Simulation summary

compound	space group	theory	volume-normalized absorption cross section of a small nanosphere in water (400–700 nm) [μm²/μm³]	volume-normalized absorption cross section of a small nanosphere in water (700–1350 nm) [μm²/μm³]
CaIrAs	Cmcm	r2SCAN	18	4.1
P4Rh6Zn	P-6m2	r2SCAN	11	5.1
Fe2Ni	Cmcm	r2SCAN	15	5.5
Ba3Pt3Zn	Cmcm	r2SCAN	19	8.9
VMo	Cmmm	r2SCAN	10	3.8
Ba2Sn15Sr2	R-3m	r2SCAN	11	3.7
AlF9K3Na2	P-3m1	r2SCAN	0.10	3.6
MoRhW	I4mm	r2SCAN	8.1	2.8